[HSE06] tetragonal CaScSe2(100) surface (space group P4/nmm, no. 129), thickness t = 9.9 Å: vacuum work function = 2.70 eV
[HSE06] trigonal SrCa2Te3(10-10) surface (space group P-3m1, no. 164), thickness t = 11.8 Å: CBM depth below vacuum = 2.85 eV
[PBEsol] orthorhombic ScZr2Bi(010) surface (space group Cmcm, no. 63), thickness t = 10.4 Å: vacuum work function = 3.09 eV
[PBEsol] tetragonal RhPdAs(100) surface (space group P4/nmm, no. 129), thickness t = 9.6 Å: E_surf = 1.47 J/m^2
[PBEsol+D3(BJ)] tetragonal InSb(101) surface (space group P4_2/mnm, no. 136), thickness t = 12.0 Å: valence band maximum below the vacuum level = 4.72 eV [measured: InSb (F-43m): ionisation energy = 4.8 eV (photoemission threshold)]
[r2SCAN] Cd2STe (space group Pmn21), (100) surface, 10.9 Å film: theoretical smallest direct gap = 1.850 eV
[r2SCAN] triclinic Fe2Pd5 (space group P-1, no. 2), Mn_Fe defect, substituted fraction x = 1/8: near-Fermi-level density of states (DOS, window half-width ≈ 0.4 eV) = 0.622 states/eV per atom, spin polarization ratio near the Fermi energy = -57.62 %, net spin magnetisation per cell = 33.82 μ_B, maximum site-projected spin moment = 4.183 μ_B
[PET-MAD-S 1.6 (machine-learned potential)] stannite Cu2ZnGeSe4, Na_Cu defect, substituted fraction x = 1/8: substitution energy = -1.12 eV
[PBEsol] orthorhombic Zr4SnC2Sb (space group Amm2, no. 38): near-Fermi-level density of states (DOS, window half-width ≈ 0.4 eV) = 0.427 states/eV per atom
[HSE06] monoclinic PtCdAg3 (space group Cm, no. 8): formation energy = -0.13 eV atom⁻¹
[r2SCAN] monoclinic TaCrMo4C4 (space group P2/m, no. 10): D_calc = 9.574 g/cc, mean NN distance = 2.111 Å, a-axis length = 5.200 Å, lattice constant b = 3.034 Å, c-axis lattice parameter = 7.506 Å, β (conventional cell) = 103.2 deg
[LDA] tetragonal CaNiCN(100) surface (space group P4/nmm, no. 129), thickness t = 5.1 Å (remark: doubtful: it includes the strain energy of another functional's geometry): E_surf = 1.74 J/m^2
[SCAN+rVV10] tetragonal CoAl2 (space group P4/mmm, no. 123), N_i⁰ defect, 24-site supercell, μ_Al at the Al-rich limit (remark: doubtful: it includes the strain energy of another functional's geometry): defect formation enthalpy ΔHf = -0.53 eV
[HSE12s] orthorhombic TaW4Mo3 (space group Pmmm, no. 47), Mo_Ta⁰ defect, supercell of 32 atoms: near-Fermi-level density of states (DOS, window half-width ≈ 0.4 eV) = 0.345 states/eV per atom
[LDA] orthorhombic Ti5Si(100) surface (space group Cmmm, no. 65), thickness t = 9.8 Å: vacuum work function = 4.10 eV
[r²SCAN+SOC] monoclinic Hf3Zr2Ti2N7(100) surface (space group C2/m, no. 12), thickness t = 9.8 Å: E_surf = 2.13 J/m^2
[HSE12] ScNiSn (space group Pnma), (100) surface, 6.6 Å film: vacuum work function = 4.08 eV
[BEEF-vdW] rhombohedral SrCu3 (space group R-3m, no. 166), Au_Cu defect (site 1 of 2), substituted fraction x = 1/24: near-Fermi-level density of states (DOS, window half-width ≈ 0.4 eV) = 0.385 states/eV per atom
[PBEsol] cubic TaMo3C4 (space group Pm-3m, no. 221) (remark: doubtful: the cell and its end members may not have kept one structure): formation energy referenced to the Fm-3m phases of TaC and MoC = 4.824 meV/atom
[r²SCAN+SOC] hexagonal MgB2, Sc_Mg defect, substituted fraction x = 1/24 (remark: doubtful: it includes the strain energy of another functional's geometry): substitution energy = -2.17 eV
[HSE06] monoclinic In2Al3P2As3 (space group C2, no. 5): a-axis length = 12.82 Å, lattice constant b = 5.761 Å, c-axis lattice parameter = 9.093 Å, D_calc = 4.162 g/cc, mean NN distance = 2.445 Å, β (conventional cell) = 134.8 deg
[r2SCAN] rhombohedral TaSi6C7 (space group R3m, no. 160), N_C defect (site 2 of 7), 14.3% N-doped: near-Fermi-level density of states (DOS, window half-width ≈ 0.4 eV) = 0.153 states/eV per atom
[PBEsol] rhombohedral Li2PbF6 (space group R3, no. 146), Mg_Li defect (site 1 of 2), substituted fraction x = 1/8: substitution energy = -2.00 eV
[HSE06] Zr2Zn3Ga3 (space group Pmmm), Ge substituting for Ga (next to 2 Ga, 6 Zn and 4 Zr), 1 in 12: near-Fermi-level density of states (DOS, window half-width ≈ 0.4 eV) = 0.223 states/eV per atom
[PBEsol] tetragonal Mn2FeB2 (space group P4/mbm, no. 127): magnetic moment = 0.89 μB per atom
[HSEsol] tetragonal Y5AuTe4(001) surface (space group I4/m, no. 87), thickness t = 12.1 Å: vacuum work function = 3.32 eV
[HSE03] orthorhombic ordered Mg0.5Zn0.5S(110) surface (space group Pmn2_1, no. 31), thickness t = 10.1 Å: theoretical band gap = 3.65 eV
[r2SCAN] tetragonal WPd3 (space group I4/mmm, no. 139): a-axis length = 3.854 Å, c-axis lattice parameter = 7.991 Å, D_calc = 14.08 g/cc, mean NN distance = 2.725 Å, shortest interatomic distance d_min = 2.725 Å
[HSE06] tetragonal MgW4Ir5(110) surface (space group P4/mmm, no. 123), thickness t = 3.9 Å: near-Fermi-level density of states (DOS, window half-width ≈ 0.2 eV) = 0.717 states/eV per atom
[HISS] Cd3Zn2S2Te3 (space group Imm2), (100) surface, 6.4 Å film: CBM depth below vacuum = 3.60 eV
[N12] monoclinic Cu2ZnSiS4 (space group Pc, no. 7), Ag_Cu defect (site 2 of 2), substituted fraction x = 1/8 (remark: doubtful: it includes the strain energy of another functional's geometry): substitution energy = 0.53 eV
[r²SCAN+D3(BJ)-ATM] Hf3Ti2N5 (space group I4/mmm): near-Fermi-level density of states (DOS, window half-width ≈ 0.4 eV) = 0.386 states/eV per atom